Within GGA-PBEsol, the (100) NbO4Ti surface (I-4m2) (7.8 Å film) is found to have a surface energy per unit area of 0.67 J/m².
the (11-20) CoFeNi surface (P3m1) (3.7 Å film) was studied in r²SCAN (remark: doubtful: it includes the strain energy of another functional's geometry), where its surface energy per unit area equals 2.38 J/m².
The (110) surface of TiGeSi (F222) (6.3 Å film) was studied in PET-OMat-S (machine-learned potential), where its surface energy per unit area equals 1.47 J/m².
Within GGA-PBEsol, the (110) CuSn4 surface (Ccce) (11.1 Å film) is found to have a surface energy per unit area of 0.57 J/m².
Within GGA-PBE, the (100) Fe5Ni surface (Cmmm) (4.0 Å film) is found to have a surface energy per unit area of 2.20 J/m².
Within LDA, the (001) rock-salt barium oxide surface (Fm-3m) (8.2 Å film) (remark: doubtful: it includes the strain energy of another functional's geometry) is found to have a surface energy per unit area of 0.51 J/m².
the (100) orthorhombic osmium diboride surface (Pmmn) (8.6 Å film) was studied in GGA-PBEsol, where its surface energy per unit area equals 2.75 J/m².
Within GGA-PBE, the (11-20) surface of WC-type NbN (P-6m2) (4.4 Å film) is found to have a surface energy per unit area of 2.88 J/m².
the (001) NbSi6V2 surface (C222) (6.5 Å film) was studied in GGA-PBE, where its surface energy per unit area equals 2.17 J/m².
Within optB88-vdW, the (010) CuHf2Ni surface (Amm2) (8.1 Å film) (remark: doubtful: it includes the strain energy of another functional's geometry) is found to have a surface energy per unit area of 2.01 J/m².
Within PET-OMat-S (machine-learned potential), the (10-10) surface of 1T-LiTiS2 (P-3m1) (14.7 Å film) is found to have a surface energy per unit area of 0.55 J/m².
the (100) BaHf2O6Sr surface (I-42m) (5.9 Å film) was studied in MACE-MPA-0 (machine-learned potential), where its surface energy per unit area equals 0.97 J/m².